Calculated properties

- clean Ru(0001) surface, pentakis(dimethylamido)tantalum adsorbed on a full inhibitor layer of butanethiol (bound by BuSH → C4H9S* + ½ H2; 5.7 per nm²), supercell area of 1.57 nm²: transition-state theory on optB88-vdW//r²SCAN+rVV10 (remark: not checked against measurements; with estimated vibrations) base-10 logarithm of the rate constant for desorption of the intact molecule in s⁻¹ at 150 °C 10.4, base-10 logarithm of the rate constant for desorption of the intact molecule in s⁻¹ at 250 °C 12.2
- clean Cu(111) surface, methoxo(methyl)bis(methylcyclopentadienyl)hafnium adsorbed on a full inhibitor layer of acetic acid (bound by AcOH → C2H3O2* + ½ H2; 6.7 per nm²), supercell area of 1.48 nm²: transition-state theory on optB88-vdW//r²SCAN+rVV10 (remark: not checked against measurements; with estimated vibrations) base-10 logarithm of the rate constant for desorption of the intact molecule in s⁻¹ at 150 °C 10.6, base-10 logarithm of the rate constant for desorption of the intact molecule in s⁻¹ at 250 °C 12.2
- SiOCH model surface of methylated a-SiO2 (2.8 Si-CH3/nm², 1.4 OH/nm²), tricarbonyl(trimethylenemethane)ruthenium adsorbed on a full inhibitor layer of butyl(dimethylamino)dimethylsilane (bound by SiMe2(nBu)(NMe2) + H* → SiC6H15* + C2H7N; 0.7 per nm²), supercell area of 1.45 nm²: transition-state theory on rev-vdW-DF2//r²SCAN+rVV10 (remark: not checked against measurements; one patch of a glass that a learned potential made; the slab may have a lower form; with estimated vibrations) base-10 logarithm of the rate constant for desorption of the intact molecule in s⁻¹ at 150 °C 12.6
- hydrogen-terminated 4H-SiC(0001) surface with one H bonded to each topmost Si, bis(cyclopentadienyl)ruthenium adsorbed, supercell area of 0.98 nm²: transition-state theory on HSE06-D3(BJ)//r²SCAN+rVV10 (remark: not checked against measurements; on the hexagonally stacked one of this polytype's two terraces) base-10 logarithm of the rate constant for desorption of the intact molecule in s⁻¹ at 150 °C 10.9, base-10 logarithm of the rate constant for desorption of the intact molecule in s⁻¹ at 250 °C 11.9, base-10 logarithm of the rate constant for desorption of the intact molecule in s⁻¹ at 350 °C 12.6, base-10 logarithm of the rate constant for desorption of the intact molecule in s⁻¹ at 450 °C 13.0
- clean W(110) surface, (cyclopentadienyl)tris(dimethylamido)hafnium adsorbed on a full inhibitor layer of trichloro(propyl)silane (bound by Si(nPr)Cl3 → SiC3H7* + 3 Cl*; 1.3 per nm²), supercell area of 1.48 nm²: transition-state theory on optB88-vdW//r²SCAN+rVV10 (remark: not checked against measurements; the inhibitors move aside, over an unknown barrier; with estimated vibrations) base-10 logarithm of the rate constant for desorption of the intact molecule in s⁻¹ at 150 °C 9.5, base-10 logarithm of the rate constant for desorption of the intact molecule in s⁻¹ at 250 °C 12.3
- amorphous Si3N4 with 4.3 NH2 and 4.3 NH per nm², carrying the product of N-H* + WF6 → N-WF5* + HF, H2 adsorbed, 1.16 nm² cell: transition-state theory on rev-vdW-DF2//r²SCAN+rVV10 (remark: not checked against measurements; one patch of a glass that a learned potential made; the precursor's own reaction is doubtful; the slab has a lower form) base-10 logarithm of the rate constant for desorption of the intact molecule in s⁻¹ at 250 °C 13.0, base-10 logarithm of the rate constant for desorption of the intact molecule in s⁻¹ at 350 °C 13.0, base-10 logarithm of the rate constant for desorption of the intact molecule in s⁻¹ at 450 °C 12.9
- dimerized Si(100)-(2×1) surface saturated with one H atom per dimer atom, tetrakis(dimethylamido)hafnium adsorbed on a full inhibitor layer of butylphosphonic acid (bound by BuPO3H2 + H* → PC4H10O3* + H2; 5.1 per nm²), less one molecule per cell,, supercell area of 1.18 nm²: transition-state theory on HSE06-D3(BJ)//r²SCAN+rVV10 (remark: not checked against measurements; with estimated vibrations) base-10 logarithm of the rate constant for desorption of the intact molecule in s⁻¹ at 150 °C 12.1
- a-Al2O3 (7.2 OH/nm²), MoCl5 adsorbed on a full inhibitor layer of (dimethylamino)trimethylsilane (bound by SiMe3(NMe2) + H* → SiC3H9* + C2H7N; 2.7 per nm²), supercell area of 1.11 nm²: transition-state theory on rev-vdW-DF2//r²SCAN+rVV10 (remark: not checked against measurements; one patch of a glass that a learned potential made; the slab has a lower form; with estimated vibrations) base-10 logarithm of the rate constant for desorption of the intact molecule in s⁻¹ at 250 °C 12.3
- clean TiN(100) surface, bis(tert-butylimido)bis(dimethylamido)molybdenum adsorbed on a full inhibitor layer of ethanol (bound by EtOH → C2H5O* + ½ H2; 6.7 per nm²), supercell area of 1.78 nm²: transition-state theory on optB88-vdW//r²SCAN+rVV10 (remark: not checked against measurements; with estimated vibrations) base-10 logarithm of the rate constant for desorption of the intact molecule in s⁻¹ at 150 °C 10.7, base-10 logarithm of the rate constant for desorption of the intact molecule in s⁻¹ at 250 °C 12.4